DFT results

At the r²SCAN level, Zr5Ge4 (space group P41212) shows a magnetization M of 0.00 μB/atom.
According to r2SCAN+rVV10, VTe2 (space group P-3m1) has a magnetization M of 0.00 μB/atom.
According to HSEsol, Cu2MoO4 (space group I4_1/amd) has a magnetization M of 0.00 μB/atom.
According to r2SCAN+U, CaMn2F6 (space group I4/mmm) has a magnetization M of 0.00 μB/atom.
At the r²SCAN level, CaBi4O8 (space group P-1) shows a magnetization M of 0.00 μB/atom.
At the r²SCAN level, CaHgO2 (space group R-3m) shows a magnetization M of 0.00 μB/atom.
According to r²SCAN, Ti2Co3Pt3 (space group Pmmm) has a magnetization M of 0.34 μB/atom.
At the r²SCAN level, LiSc8In23 (space group P4/mmm) shows a magnetization M of 0.00 μB/atom.
According to r2SCANh, CaPb15Tm8Sb8O48 (space group P1) (remark: 4f moments left out) has a magnetization M of 0.00 μB/atom.
At the r2SCAN+rVV10 level, CsCu2VSe4 (space group Ama2) shows a magnetization M of 0.00 μB/atom.
At the r²SCAN level, CaMg11Pd (space group C2/m) shows a magnetization M of 0.00 μB/atom.
According to HSE06+D3, Mg2Ga2Se2S3 (space group P-3m1) has a magnetization M of 0.00 μB/atom.
At the GGA-PBEsol level, LaCu4 (space group I-4m2) shows a magnetization M of 0.00 μB/atom.
According to r2SCAN+U+rVV10, Ca2VO3 (space group P-3m1) has a magnetization M of 0.00 μB/atom.
At the r²SCAN level, TcFe4 (space group Fmmm) shows a magnetization M of 0.00 μB/atom.
At the r²SCAN level, U2O5 (space group Pbam) shows a magnetization M of 0.00 μB/atom.